CH3 adsorbed on Mo(110) precovered with 7.1 CH3 per nm², 1.12 nm² cell; rev-vdW-DF2; shortest interfacial C–Mo bond, adsorbate C to surface Mo: 2.34 Å; shortest interfacial H–Mo bond, adsorbate H to surface Mo: 2.10 Å; maximum C–H bond distance in the adsorbate: 1.13 Å